According to DFT-PBEsol, a (001)-oriented NiO surface [Fm-3m] (slab thickness = 4.1 Å) (remark: not the ground state) has a γ_surf of 0.70 J m⁻².

At the revPBE level, a (110)-oriented YPtZn surface [I4mm] (slab thickness = 12.4 Å) (remark: doubtful: it includes the strain energy of another functional's geometry) shows a γ_surf of 0.67 J m⁻².

At the CHGNet 0.3.0 (machine-learned potential) level, a (11-20)-oriented GeC surface [R-3m] (slab thickness = 8.1 Å) shows a γ_surf of 0.40 J m⁻².

At the DFT-PBE level, a (10-10)-oriented PdNi₂ surface [P-3m1] (slab thickness = 11.4 Å) shows a γ_surf of 1.70 J m⁻².

According to DFT-PBEsol, a (10-10)-oriented MoN surface [P6₃/mmc] (slab thickness = 4.9 Å) has a γ_surf of 2.20 J m⁻².

At the DFT-PBE level, a (010)-oriented baddeleyite-type TaNO surface (slab thickness = 10.1 Å) shows a γ_surf of 2.95 J m⁻².

At the DFT-PBE level, a (100)-oriented ordered NiGe₀.₅Si₀.₅ surface [Pmn2₁] (slab thickness = 6.7 Å) (remark: doubtful: it includes the strain energy of another functional's geometry) shows a γ_surf of 1.63 J m⁻².

At the DFT-PBEsol level, the (001) surface of rock-salt HfN [Fm-3m] (6.7 Å film) shows a γ_surf of 1.72 J m⁻².